Simulation summary

| compound | symmetry | method | result |
|---|---|---|---|
| B6Rh12Y | R-3m | r2SCAN | interband ε2 (0.5 eV) 90; interband ε2 (0.75 eV) 48; interband ε2 (1 eV) 39; interband ε2 (1.25 eV) 36; interband ε2 (1.5 eV) 34; interband ε2 (2 eV) 27 |
| FrNa2NbSe4 | I-42m | r2SCAN+rVV10 | electron density of states mass 1.0 m_e; effective density of conduction states at 300 K 2.7e+19 per cm³; distance to the next conduction band 0.18 eV; hole mass 2.1 m_e; hole density of states mass 5.8 m_e; effective density of valence states at 300 K 3.5e+20 per cm³ |